formula  symmetry  functional  ε″ (interband, 3 eV)  ε″ (interband, 5 eV)
La₂Ag₄Zn₃Al  P-4m2  DFT (r2SCAN)  4.4  6.5